Calculated properties

Formula; Space group; System; Functional; Remark; Result; experiment
CaScPt2Ga2(11-20) surface; P-3m1; 6.6 Å film; HSE12s; doubtful: it includes the strain energy of another functional's geometry; E_surf 1.41 J/m2; -
CrNi4(001) surface; I4/m; 5.2 Å film; DFT-r2SCAN; -; E_surf 2.29 J/m2; -
Al2SbBi; I-42d; (110) surface, 4.4 Å film; DFT-HSE06; -; E_surf 0.44 J/m2; -
SrCuBiSe3; P21/m; -; PET-OMat-S+D3(BJ) (machine-learned potential); -; lowest optical phonon frequency at Γ (imaginary shown as negative) 37.22 cm⁻¹; -
Y2Ag2ZrTiS8; C2/m; -; PET-OMat-S (machine-learned potential); -; formation energy from the elements -1.38 eV atom⁻¹; -
YTaN2O(110) surface; Pmc21; 12.5 Å film; TASK; -; ionisation energy 5.77 eV; -
K4Ba4Hg4BiSb3; P-43m; -; DFT-PBEsol; -; signed birefringence (nε − nω) 0.000; -
Sc2Ni6Si; -; (100) film, about 8 Å thick (on the ordered crystal's own axes), with Co for the outermost Ni; DFT-HSE06; -; calculated energy gap 0.00 eV; -
Cd2SnGeP3As; P1; -; PET-OMat-S+D3(BJ) (machine-learned potential); -; formation energy from the elements -0.06 eV atom⁻¹; -
MnTe2; P-3m1; -; DFT (LDA); doubtful; bulk modulus B 43 GPa; MnTe2 (pyrite, Pa-3): bulk modulus 32.4 GPa
purple plague (AuAl2); Fm-3m; Cd substituting for Au, 1 in 8; DFT-r2SCAN; -; average DOS within approximately ±0.4 eV of the Fermi level 0.268 states/eV per atom; -
K2AgVCl6; P-3m1; (10-10) surface, 5.9 Å film; DFT-r2SCAN; -; net magnetic moment μ 0.20 μB/atom; -